Calculated properties

r²SCAN predicts that Ba3Lu4O9 (#155) has a bulk-to-shear modulus ratio of 2.02, a longitudinal speed of sound of 4.92 km/s, a S-wave velocity VS of 2.69 km/s, a mean acoustic wave velocity of 3.00 km/s, a TD of 353 K and an amorphous limit of the lattice thermal conductivity of 0.90 W/(m·K).
r²SCAN gives SrNF (#12) a bulk-to-shear modulus ratio of 1.97, a longitudinal speed of sound of 5.27 km/s, a S-wave velocity VS of 2.90 km/s, a mean acoustic wave velocity of 3.23 km/s, a TD of 383 K and an amorphous limit of the lattice thermal conductivity of 0.98 W/(m·K).
r²SCAN gives Y6Ag5Ga (#65) (remark: metallic, and in good metals electrons carry most of the heat) a bulk-to-shear modulus ratio of 2.27, a longitudinal speed of sound of 4.14 km/s, a S-wave velocity VS of 2.18 km/s, a mean acoustic wave velocity of 2.44 km/s, a TD of 253 K and an amorphous limit of the lattice thermal conductivity of 0.57 W/(m·K).
r²SCAN predicts that ZrCoIr2 (P4/mmm) (remark: metallic, and in good metals electrons carry most of the heat) has a bulk-to-shear modulus ratio of 2.28, a longitudinal speed of sound of 4.91 km/s, a S-wave velocity VS of 2.58 km/s, a mean acoustic wave velocity of 2.89 km/s, a TD of 349 K and an amorphous limit of the lattice thermal conductivity of 0.92 W/(m·K).